| Crystal | System | Method | Remark | Result |
|---|---|---|---|---|
| amorphous InGaZnO4 (cooled at 270 K/ps) | O atom (bonded to 1 In, 1 Ga and 2 Zn; 3.23 Å from the defect) at an O vacancy holding two H (charge +2; as one H on metal and a hydroxyl; the missing O was bonded to 1 In, 1 Ga and 2 Zn; nearest metals Ga at 1.8 Å, Zn at 2.1 Å, In at 2.3 Å, Zn at 2.5 Å and Zn at 3.3 Å) | r²SCAN | such values missed their lab check; a learned potential made the glass; the sign means little, as η is near 1 | quadrupole coupling C_Q of ¹⁷O -2.89 MHz; field-gradient asymmetry η 0.92 |
| amorphous In-Ga oxide (In:Ga = 1:1) | O atom (bonded to 2 In and 1 Ga; to 3 In and 1 Ga without the defect; 3.78 Å from the defect) at interstitial H (charge -1; as a hydroxyl; nearest metals Ga at 2.4 Å, In at 2.6 Å, In at 2.7 Å, Ga at 2.8 Å and Ga at 2.9 Å) | HSE06 on r²SCAN geometries | such values missed their lab check; a learned potential made the glass; the structure isn't a minimum in HSE06; metals trap two of the electrons, and in HSE06 such forms are almost never as stable as charge +1; includes a lasting rearrangement of the glass; the sign means little, as η is near 1 | quadrupole coupling C_Q of ¹⁷O -2.87 MHz |
| amorphous Ga-Zn-O with Ga:Zn = 5:1 | O atom (bonded to 2 Ga and 1 Zn; 3.90 Å from the defect) at interstitial H (charge -1; as H on metal; nearest metals Ga at 1.5 Å, Ga at 2.0 Å, Ga at 3.2 Å, Zn at 3.3 Å and Ga at 3.6 Å) | HSE06 on r²SCAN geometries | such values missed their lab check; a learned potential made the glass; usually not the lowest form at this charge; includes a lasting rearrangement of the glass | quadrupole coupling C_Q of ¹⁷O 4.67 MHz |
| amorphous InGaZnO_x (In/Ga/Zn molar ratio 2/2/1) | O atom (bonded to 2 In and 1 Ga; 3.92 Å from the defect) at interstitial H (charge -1; as H on metal; nearest metals In at 1.9 Å, In at 1.9 Å, Zn at 3.0 Å, Ga at 3.3 Å and In at 3.4 Å) | LAK on r²SCAN geometries | such values missed their lab check; a learned potential made the glass; usually not the lowest form at this charge | quadrupole coupling C_Q of ¹⁷O -3.47 MHz |
| amorphous InGaZnO_x (In/Ga/Zn molar ratio 1/3/2) | O atom (bonded to 1 In and 2 Ga at 1.89 to 2.16 Å), melt-quench model no. 1, without defects | LAK on r²SCAN geometries | such values missed their lab check; a learned potential made the glass | quadrupole coupling C_Q of ¹⁷O 4.20 MHz |
| amorphous InGaZnO_x (In/Ga/Zn molar ratio 1/1/2) | O atom (bonded to 2 Ga and 1 Zn at 1.84 to 1.97 Å) (the lower in coupling of 2 such), melt-quench model no. 5, without defects | r²SCAN with semicore states | such values missed their lab check; a learned potential made the glass | quadrupole coupling C_Q of ¹⁷O 4.12 MHz |
| amorphous In-Ga-Zn oxide (In:Ga:Zn = 10:1:1) | O atom (bonded to 3 In and 1 Ga at 1.99 to 2.16 Å), defect-free, quenched sample 2 | r²SCAN | such values missed their lab check; a learned potential made the glass | quadrupole coupling C_Q of ¹⁷O -1.92 MHz; field-gradient asymmetry η 0.55 |
| amorphous InGaZnO_x (In/Ga/Zn molar ratio 5/1/6) | O atom (bonded to 1 In and 3 Zn; 3.46 Å from the defect) at an O vacancy holding one H (charge -1; as H on metal; the missing O was bonded to 2 In and 2 Zn; nearest metals Zn at 1.8 Å, In at 2.0 Å, Zn at 2.3 Å, In at 2.7 Å and In at 3.7 Å) | r²SCAN | such values missed their lab check; a learned potential made the glass; it may ionize in a larger cell; metals trap two of the electrons, and in HSE06 such forms are almost never as stable as charge +1 | quadrupole coupling C_Q of ¹⁷O 3.07 MHz; field-gradient asymmetry η 0.48 |